DFT results

r²SCAN+rVV10 run on a shorted capacitor of polar (Pca21) Hf0.5Zr0.5O2 (001) between Ru(0001) electrodes, 8 cation planes thick, ordered alloy, hcp Ru strained to fit the film, abrupt single-domain model, polarization counted from cubic fluorite, planes counted from the interface that the polarization points away from (remark: not checked against measurements; the electrode is strained by up to 5.9%) finished: mean cation Bader charge in cation plane 1 = 2.58 e, mean cation Bader charge in cation plane 2 = 2.67 e, mean cation Bader charge in cation plane 3 = 2.67 e, mean cation Bader charge in cation plane 4 = 2.67 e, mean cation Bader charge in cation plane 5 = 2.67 e, mean cation Bader charge in cation plane 6 = 2.67 e
r²SCAN+rVV10 run on orthorhombic (Pca2_1) Hf0.5Zr0.5O2(001) ferroelectric capacitor with Mo(110) electrodes at zero bias, 8 cation planes thick, ordered alloy, bcc Mo strained to fit the film, abrupt single-domain model, polarization counted from cubic fluorite, with 1 O removed for each outermost cation at its top interface, polarized away from the top interface, planes counted from the interface that the polarization points away from (remark: not checked against measurements) finished: mean cation Bader charge in cation plane 1 = 2.12 e, mean cation Bader charge in cation plane 2 = 2.66 e, mean cation Bader charge in cation plane 3 = 2.67 e, mean cation Bader charge in cation plane 4 = 2.67 e, mean cation Bader charge in cation plane 5 = 2.67 e, mean cation Bader charge in cation plane 6 = 2.67 e
r²SCAN+rVV10 run on a shorted capacitor of wurtzite Al0.67Sc0.33N (0001) between SrO-ended SrMoO3(001) electrodes, 8 cation planes thick, ordered alloy with zigzag chains of the rarer cation, cubic perovskite SrMoO3 strained to fit the film, abrupt single-domain model, planes counted from the interface that the polarization points away from (remark: not checked against measurements; an electrode reconstructed) finished: mean cation Bader charge in cation plane 1 = 2.21 e, mean cation Bader charge in cation plane 2 = 2.23 e, mean cation Bader charge in cation plane 3 = 2.23 e, mean cation Bader charge in cation plane 4 = 2.23 e, mean cation Bader charge in cation plane 5 = 2.23 e, mean cation Bader charge in cation plane 6 = 2.23 e
r²SCAN+rVV10 run on a shorted capacitor of wurtzite Al0.75Y0.25N (0001) between N-ended TaN(111) electrodes, 8 cation planes thick, ordered alloy with zigzag chains of the rarer cation, rock-salt TaN strained to fit the film, abrupt single-domain model, planes counted from the interface that the polarization points away from (remark: not checked against measurements; the electrode is strained by up to 7.8%; an electrode reconstructed) finished: mean cation Bader charge in cation plane 1 = 2.31 e, mean cation Bader charge in cation plane 2 = 2.27 e, mean cation Bader charge in cation plane 3 = 2.27 e, mean cation Bader charge in cation plane 4 = 2.28 e, mean cation Bader charge in cation plane 5 = 2.28 e, mean cation Bader charge in cation plane 6 = 2.28 e
r²SCAN+rVV10 run on a shorted capacitor of wurtzite Al0.67Sc0.33N (0001) between Ru(0001) electrodes, 6 cation planes thick, ordered alloy with zigzag chains of the rarer cation, hcp Ru strained to fit the film, abrupt single-domain model, planes counted from the interface that the polarization points away from (remark: not checked against measurements) finished: mean cation Bader charge in cation plane 1 = 2.20 e, mean cation Bader charge in cation plane 2 = 2.23 e, mean cation Bader charge in cation plane 3 = 2.23 e, mean cation Bader charge in cation plane 4 = 2.22 e, mean cation Bader charge in cation plane 5 = 2.22 e, mean cation Bader charge in cation plane 6 = 2.12 e
r²SCAN+rVV10 run on a shorted capacitor of polar (Pca21) Hf0.5Zr0.5O2 (001) between W(110) electrodes, 8 cation planes thick, ordered alloy, bcc W strained to fit the film, abrupt single-domain model, polarization counted from cubic fluorite, with 1 O added for each outermost cation at its top interface, polarized toward the top interface, planes counted from the interface that the polarization points away from (remark: not checked against measurements) finished: mean cation Bader charge in cation plane 1 = 2.43 e, mean cation Bader charge in cation plane 2 = 2.67 e, mean cation Bader charge in cation plane 3 = 2.67 e, mean cation Bader charge in cation plane 4 = 2.67 e, mean cation Bader charge in cation plane 5 = 2.67 e, mean cation Bader charge in cation plane 6 = 2.67 e
r²SCAN+rVV10 run on short-circuited VN(111)/Al0.67Sc0.33N(0001)/VN(111) capacitor with a wurtzite film and N-terminated electrodes, VN in the rock-salt structure constrained to the film's in-plane cell, ordered alloy 8 cationic layers thick with minority cations along zigzag chains, one domain, sharp interfaces, polarization directed away from the electrode next to the first layer (remark: not checked against measurements; an electrode reconstructed) finished: mean cation Bader charge in cation plane 1 = 2.23 e, mean cation Bader charge in cation plane 2 = 2.24 e, mean cation Bader charge in cation plane 3 = 2.23 e, mean cation Bader charge in cation plane 4 = 2.23 e, mean cation Bader charge in cation plane 5 = 2.23 e, mean cation Bader charge in cation plane 6 = 2.23 e
r²SCAN+rVV10 run on a shorted capacitor of polar (Pca21) Hf0.5Zr0.5O2 (001) between Re(0001) electrodes, 8 cation planes thick, ordered alloy, hcp Re strained to fit the film, abrupt single-domain model, polarization counted from cubic fluorite, planes counted from the interface that the polarization points away from (remark: not checked against measurements; the electrode is strained by up to 5.5%) finished: mean cation Bader charge in cation plane 1 = 2.45 e, mean cation Bader charge in cation plane 2 = 2.66 e, mean cation Bader charge in cation plane 3 = 2.67 e, mean cation Bader charge in cation plane 4 = 2.67 e, mean cation Bader charge in cation plane 5 = 2.67 e, mean cation Bader charge in cation plane 6 = 2.67 e